## Ca2FeRhO6 (P21/c)
r2SCAN+U results
ΔE_f: -2.12 eV/atom

## Ir9In5B4 (P-62m)
r2SCAN results
ΔE_f: -0.29 eV/atom